amorphous Al$_{2}$O$_{3}$ bearing 7.2 OH groups per square nanometer, surface Al atom (bonded to 4 O; 3.0 Å below the adsorbate-free surface's top heavy atom) beside the adsorbed product of the step O-H* + InMe3 → O-InMe2* + CH4, surface concentration Γ = 0.90 nm⁻² / PBEsol ΔSCF on r2SCAN+rVV10 geometries (remark: its lab check passed, but had no case like this; one small patch, and a learned potential made the glass; the surface is metastable, as it has a lower form; the product may have lower forms) / aluminum 2p3/2 core-electron binding energy shift (ΔCEBE) from the same level in the substrate: 0.47 eV